Calculated properties

[HSE06] CsF₆HgNa (space group #156) (remark: doubtful: the average over energy may be far from the value at the Fermi level itself, and can even change the other way): density of states within about 0.2 eV of the Fermi energy = 0.800 states/eV per atom